Simulation summary

Compound	Method	Remark	ΔE for moving the solute from its most stable bulk Rh site to the segregation site (negative = downhill) [eV]
C diffusion along the Σ5 (210)[001] symmetric tilt grain boundary in fcc Rh	RPBE	the same calculation in r2SCAN missed its lab check	-0.89